First-principles data

Formula	Case	Method	Result
gaseous ZrMeCl3	name: trichloro(methyl)zirconium	ωB97M-V//ωB97X-D3(BJ)	Zr 4d share of the extra electron's orbital in the relaxed anion 74 %; Cl 3p share of the extra electron's orbital in the relaxed anion 9 %; Zr 5s share of the extra electron's orbital in the relaxed anion 9 %; share of the extra electron's orbital in the relaxed anion that lies outside the free atoms' occupied shells 7 %; root-mean-square radius of the extra electron's orbital in the relaxed anion 1.6 Å
gaseous ZrMe4	name: tetramethylzirconium	ωB97M-V//ωB97X-D3(BJ)	Zr 4d share of the extra electron's orbital in the relaxed anion 80 %; Zr 5s share of the extra electron's orbital in the relaxed anion 10 %; H 1s share of the extra electron's orbital in the relaxed anion 6 %; root-mean-square radius of the extra electron's orbital in the relaxed anion 1.8 Å